crystal & space group & case & functional & remark & result \\
\hline
Au$_8$Ag$_3$ & #12 & - & PET-MAD-S 1.6 (machine-learned potential) & - & lowest optical phonon at the zone centre (negative if imaginary) 38.74 cm⁻¹ \\
BiAlO$_3$ & #11 & - & r2SCAN & - & elastic Debye temperature 354.6 K \\
Cu4Ni2SiGeO10 & Cm & +1.5% uniaxial strain along [001] & PBEsol & doubtful: two programs disagree under PBEsol & density of states within about 0.4 eV of the Fermi level 0.338 states/eV per atom \\
VCo & #129 & - & MS2 & - & density of states within about 0.2 eV of the Fermi level 0.899 states/eV per atom; mean Fermi velocity 2.615 10⁵ m/s; spin polarisation near the Fermi level -13.79 %; largest spin moment on one atom 1.424 μB \\
Ga2B3N5 & Cm & +1.5% biaxial strain in the (010) plane, other dimensions held & PET-MAD-S 1.6 (machine-learned potential) & - & energy relative to the unstrained cell 8.100 meV/atom; mean in-plane stress, positive in tension 10.82 GPa \\
K$_2$PbBr$_4$ & #12 & - & HSE06 & - & volume 37 Å³ per atom \\
ordered Sr$_2$Zn$_{0.5}$Cd$_{0.5}$Sn$_2$OS$_6$ & #81 & - & HSE06 & - & computed smallest direct gap 3.189 eV; shear modulus (Hill average) 19.24 GPa; Young's modulus (Hill average) 49.88 GPa; elastic constant C11 69.68 GPa; elastic constant C12 31.96 GPa; elastic constant C13 22.12 GPa \\
Rh$_5$Pt & #65 & - & PBEsol & - & elastic Debye temperature 466.7 K \\